{"formula": "Pt2GeSi", "sg": "Pmma", "case": "biaxially strained by +2% in the (001) plane", "xc": "r²SCAN", "distance from Ge to its farthest first-shell neighbor [Å]": 2.635, "strain along the (001) plane normal [%]": -1.115}
{"formula": "Ca2Pd2Ge", "sg": "Fdd2", "case": "+1% biaxial strain in the (100) plane", "xc": "GGA-PBEsol", "distance from Ge to its farthest first-shell neighbor [Å]": 2.517, "strain along the (100) plane normal [%]": -0.981}
{"formula": "ZrTiGe2", "sg": "Pmmn", "case": "at a pressure of 9 GPa", "xc": "GGA-PBEsol", "distance from Ge to its farthest first-shell neighbor [Å]": 2.833, "relative volume change [%]": -6.287}
{"formula": "Mn3GeO4", "sg": "Cm", "case": "ε_[010] = +1%, uniaxial", "xc": "rev-vdW-DF2", "distance from Ge to its farthest first-shell neighbor [Å]": 1.889, "strain averaged over the two transverse directions [%]": -0.417}
{"formula": "SnGe3Se4", "sg": "Pm", "case": "ε_[010] = -2.4%, uniaxial", "xc": "rev-vdW-DF2", "distance from Ge to its farthest first-shell neighbor [Å]": 2.624, "strain averaged over the two transverse directions [%]": 1.057}
{"formula": "Cu6SnGe", "sg": "Pmm2", "case": "ε_[010] = +0.8%, uniaxial", "xc": "GGA-PBE", "distance from Ge to its farthest first-shell neighbor [Å]": 2.795, "strain averaged over the two transverse directions [%]": -0.303}
{"formula": "Ge5Se4Te", "sg": "C2/m", "xc": "r²SCAN", "remark": "doubtful", "distance from Ge to its farthest first-shell neighbor [Å]": 2.997}
{"formula": "Pt4Co2Ge3", "sg": "Amm2", "case": "-0.5% biaxial strain in the (001) plane", "xc": "GGA-PBE", "distance from Ge to its farthest first-shell neighbor [Å]": 2.847, "strain along the (001) plane normal [%]": 0.737}
{"formula": "GeSiCSn", "sg": "Cm", "case": "+1.5% biaxial strain in the (100) plane", "xc": "GGA-PBE", "distance from Ge to its farthest first-shell neighbor [Å]": 2.706, "strain along the (100) plane normal [%]": -0.732}
{"formula": "β-NaFeO2-type ZnGeN2", "case": "biaxially strained by -3% in the (001) plane", "xc": "GGA-PBEsol", "distance from Ge to its farthest first-shell neighbor [Å]": 1.858}
{"formula": "WMo2GeSi5", "sg": "Cm", "case": "ε_[010] = -3.6%, uniaxial", "xc": "r²SCAN", "distance from Ge to its farthest first-shell neighbor [Å]": 2.675, "strain averaged over the two transverse directions [%]": 0.551}
{"formula": "GeSiN2O", "sg": "P21", "case": "-1.2% biaxial strain in the (001) plane", "xc": "GGA-PBEsol", "distance from Ge to its farthest first-shell neighbor [Å]": 1.831, "strain along the (001) plane normal [%]": 0.654}
{"formula": "Pt3NiGeSi3", "sg": "Pm", "case": "ε_[100] = +2%, uniaxial", "xc": "GGA-PBEsol", "distance from Ge to its farthest first-shell neighbor [Å]": 2.796, "strain averaged over the two transverse directions [%]": -0.712}
{"formula": "GeSi5", "sg": "Pmma", "xc": "GGA-PBE", "distance from Ge to its farthest first-shell neighbor [Å]": 2.425}
{"formula": "MgGeO2", "sg": "Amm2", "xc": "GGA-PBEsol", "distance from Ge to its farthest first-shell neighbor [Å]": 2.172}
{"formula": "ZrGe2SiO8", "sg": "Cmmm", "case": "biaxially strained by -1.6% in the (001) plane", "xc": "GGA-PBEsol", "distance from Ge to its farthest first-shell neighbor [Å]": 1.939, "strain along the (001) plane normal [%]": 1.047}
{"formula": "FeNiGe2", "sg": "Pmc21", "case": "biaxially strained by -2.25% in the (001) plane", "xc": "GGA-PBE", "distance from Ge to its farthest first-shell neighbor [Å]": 2.823, "strain along the (001) plane normal [%]": 2.655}
{"formula": "GeSi5N8", "sg": "Pm", "case": "biaxially strained by +1.6% in the (010) plane", "xc": "LDA", "distance from Ge to its farthest first-shell neighbor [Å]": 1.843, "strain along the (010) plane normal [%]": -0.636}
{"formula": "GeSiO4", "sg": "P21", "case": "biaxially strained by +1.6% in the (001) plane", "xc": "GGA-PBEsol", "distance from Ge to its farthest first-shell neighbor [Å]": 1.755, "strain along the (001) plane normal [%]": -0.080}
{"formula": "TiPtSiGe", "sg": "Pmn21", "case": "ε_[100] = +2%, uniaxial", "xc": "r²SCAN", "distance from Ge to its farthest first-shell neighbor [Å]": 2.707, "strain averaged over the two transverse directions [%]": -0.654}
{"formula": "SiGe", "sg": "P1", "xc": "GGA-PBE", "distance from Ge to its farthest first-shell neighbor [Å]": 2.528}
{"formula": "Sn3GeO4", "sg": "C2/m", "case": "+3% uniaxial strain along [001]", "xc": "rev-vdW-DF2", "distance from Ge to its farthest first-shell neighbor [Å]": 1.982, "strain averaged over the two transverse directions [%]": -0.255}
{"formula": "Ti3MoSi3Ge", "sg": "Pmm2", "case": "biaxially strained by -1.2% in the (001) plane", "xc": "GGA-PBEsol", "distance from Ge to its farthest first-shell neighbor [Å]": 2.905, "strain along the (001) plane normal [%]": 1.323}
{"formula": "TiNbSiGe", "sg": "Pmmm", "case": "+1% uniaxial strain along [001]", "xc": "GGA-PBEsol", "distance from Ge to its farthest first-shell neighbor [Å]": 3.017, "strain averaged over the two transverse directions [%]": -0.379}
{"formula": "SiGeP2O", "sg": "P21", "case": "+1% biaxial strain in the (010) plane", "xc": "r²SCAN", "distance from Ge to its farthest first-shell neighbor [Å]": 1.829, "strain along the (010) plane normal [%]": -0.112}
{"formula": "HfTiGeSi3", "sg": "C2", "case": "-1% uniaxial strain along [100]", "xc": "GGA-PBEsol", "distance from Ge to its farthest first-shell neighbor [Å]": 3.315, "strain averaged over the two transverse directions [%]": 0.174}
{"formula": "α-GeSe", "case": "biaxially strained by +2% in the (100) plane", "xc": "rVV10", "distance from Ge to its farthest first-shell neighbor [Å]": 2.659, "strain along the (100) plane normal [%]": -1.027}
{"formula": "Ge8SSe4Te3", "sg": "Pm", "case": "+4.5% uniaxial strain along [010]", "xc": "rev-vdW-DF2", "distance from Ge to its farthest first-shell neighbor [Å]": 3.086, "strain averaged over the two transverse directions [%]": -1.518}
{"formula": "Pd2Ni2GeSi3", "sg": "Pm", "case": "biaxially strained by +1.5% in the (010) plane", "xc": "r²SCAN", "distance from Ge to its farthest first-shell neighbor [Å]": 2.744, "strain along the (010) plane normal [%]": -2.349}
{"formula": "Sn2GeSi", "sg": "Pm", "case": "ε_[001] = -1%, uniaxial", "xc": "GGA-PBE", "distance from Ge to its farthest first-shell neighbor [Å]": 2.726, "strain averaged over the two transverse directions [%]": 0.189}
{"formula": "Ti2GeSi3", "sg": "C222", "xc": "GGA-PBE", "distance from Ge to its farthest first-shell neighbor [Å]": 2.830}
{"formula": "HfGeW2O10", "sg": "Pmm2", "case": "biaxially strained by -2% in the (001) plane", "xc": "GGA-PBEsol", "distance from Ge to its farthest first-shell neighbor [Å]": 1.933, "strain along the (001) plane normal [%]": 1.130}